{"compound": "amorphous multicomponent oxide with In, Ga and Zn cations in a mole ratio of 3:2:1", "system": "Ga atom (neighbours O at 1.82, 1.88 and 1.94 Å; H at 1.51 Å; nearest metal Zn at 2.76 Å; 1.51 Å from the defect) at an O vacancy holding two H (charge 0; as two H on metals; the missing O was bonded to 1 In and 2 Ga; nearest metals Ga at 2.1 Å, In at 2.1 Å, Ga at 2.4 Å, Ga at 3.2 Å and In at 3.7 Å)", "method": "LAK on r²SCAN geometries", "remark": "such values missed their lab check; a learned potential made the glass", "gallium-71 quadrupolar coupling C_Q [MHz]": -38.0, "EFG tensor asymmetry": 0.73}
{"compound": "amorphous multicomponent oxide with In, Ga and Zn cations in a mole ratio of 2:3:1", "system": "Ga atom (bonded to 4 O; to 5 O without the defect; 2.10 Å from the defect) at an O vacancy (charge +2; the missing O was bonded to 2 In and 2 Ga; nearest metals Ga at 2.1 Å, In at 2.3 Å, Ga at 2.4 Å, In at 2.7 Å and Ga at 3.3 Å)", "method": "LAK on r²SCAN geometries", "remark": "such values missed their lab check; a learned potential made the glass; the sign means little, as η is near 1", "gallium-71 quadrupolar coupling C_Q [MHz]": 17.3}
{"compound": "a-In-Ga-O (cation ratio In:Ga = 1:5)", "system": "Ga atom (bonded to 5 O; 2.48 Å from the defect) at interstitial H (charge -1; as a hydroxyl; nearest metals Ga at 2.5 Å, Ga at 2.5 Å, Ga at 2.6 Å, Ga at 2.6 Å and Ga at 2.9 Å)", "method": "r²SCAN", "remark": "such values missed their lab check; a learned potential made the glass; metals trap two of the electrons, and in HSE06 such forms are almost never as stable as charge +1; includes a lasting rearrangement of the glass", "gallium-71 quadrupolar coupling C_Q [MHz]": -21.4, "EFG tensor asymmetry": 0.74}
{"compound": "amorphous-phase Ga2O3", "system": "Ga atom (neighbours O at 1.81, 1.85, 1.91 and 1.92 Å; nearest metal Ga at 2.91 Å; 3.85 Å from the defect) at an O vacancy (charge +2; the missing O was bonded to 3 Ga; nearest metals Ga at 1.9 Å, Ga at 2.4 Å, Ga at 2.7 Å, Ga at 3.0 Å and Ga at 3.2 Å)", "method": "r²SCAN", "remark": "such values missed their lab check; a learned potential made the glass", "gallium-71 quadrupolar coupling C_Q [MHz]": 26.6, "EFG tensor asymmetry": 0.57}
{"compound": "a-Ga-Zn-O (cation ratio Ga:Zn = 1:1)", "system": "Ga atom (bonded to 4 O at 1.79 to 1.88 Å), melt-quench model no. 5, without defects", "method": "r²SCAN with semicore states", "remark": "such values missed their lab check; a learned potential made the glass", "gallium-71 quadrupolar coupling C_Q [MHz]": -21.1}
{"compound": "amorphous multicomponent oxide with In, Ga and Zn cations in a mole ratio of 1:4:1", "system": "Ga atom (neighbours O at 1.95, 1.97, 2.02, 2.04 and 2.10 Å; H at 1.66 Å; nearest metal Zn at 2.74 Å; 1.66 Å from the defect) at interstitial H (charge -1; as H on metal; nearest metals Ga at 1.7 Å, Zn at 1.8 Å, Ga at 2.8 Å, Ga at 3.0 Å and Ga at 3.1 Å)", "method": "LAK on r²SCAN geometries", "remark": "such values missed their lab check; a learned potential made the glass; usually not the lowest form at this charge", "gallium-71 quadrupolar coupling C_Q [MHz]": -16.4, "EFG tensor asymmetry": 0.53}
{"compound": "a-In-Ga-O (cation ratio In:Ga = 1:1)", "system": "Ga atom (bonded to 5 O at 1.89 to 2.04 Å), melt-quench model no. 7, without defects", "method": "r²SCAN with semicore states", "remark": "such values missed their lab check; a learned potential made the glass", "gallium-71 quadrupolar coupling C_Q [MHz]": 12.5}
{"compound": "amorphous multicomponent oxide with In, Ga and Zn cations in a mole ratio of 1:3:2", "system": "Ga atom (bonded to 4 O at 1.81 to 1.90 Å), melt-quench model no. 6, without defects", "method": "LAK on r²SCAN geometries", "remark": "such values missed their lab check; a learned potential made the glass", "gallium-71 quadrupolar coupling C_Q [MHz]": 22.8}
{"compound": "amorphous Ga-Zn oxide (Ga:Zn = 2:1)", "system": "Ga atom (bonded to 4 O; 3.41 Å from the defect) at an O vacancy holding two H (charge +2; as one H on metal and a hydroxyl; the missing O was bonded to 2 Ga and 1 Zn; nearest metals Zn at 1.7 Å, Ga at 1.8 Å, Ga at 3.1 Å, Ga at 3.3 Å and Ga at 3.3 Å)", "method": "r²SCAN", "remark": "such values missed their lab check; a learned potential made the glass; includes a lasting rearrangement of the glass", "gallium-71 quadrupolar coupling C_Q [MHz]": 16.5, "EFG tensor asymmetry": 0.87}
{"compound": "amorphous In-Ga oxide (In:Ga = 3:1)", "system": "Ga atom (bonded to 4 O at 1.82 to 1.92 Å), defect-free, quenched sample 5", "method": "LAK on r²SCAN geometries", "remark": "such values missed their lab check; a learned potential made the glass", "gallium-71 quadrupolar coupling C_Q [MHz]": 21.8}
{"compound": "a-In-Ga-O (cation ratio In:Ga = 1:2)", "system": "Ga atom (bonded to 4 O; 3.80 Å from the defect) at an O vacancy holding one H (charge +1; as H on metal; the missing O was bonded to 1 In and 2 Ga; nearest metals Ga at 1.7 Å, In at 2.0 Å, Ga at 2.6 Å, Ga at 3.3 Å and In at 3.4 Å)", "method": "r²SCAN", "remark": "such values missed their lab check; a learned potential made the glass", "gallium-71 quadrupolar coupling C_Q [MHz]": 9.5, "EFG tensor asymmetry": 0.26}
{"compound": "a-Ga-Zn-O (cation ratio Ga:Zn = 5:1)", "system": "Ga atom (bonded to 5 O; to 4 O without the defect; 3.43 Å from the defect) at interstitial H (charge -1; as a hydroxyl; nearest metals Ga at 2.4 Å, Ga at 2.5 Å, Ga at 2.8 Å, Ga at 3.0 Å and Ga at 3.2 Å)", "method": "r²SCAN", "remark": "such values missed their lab check; a learned potential made the glass; metals trap two of the electrons; includes a lasting rearrangement of the glass", "gallium-71 quadrupolar coupling C_Q [MHz]": 25.6, "EFG tensor asymmetry": 0.30}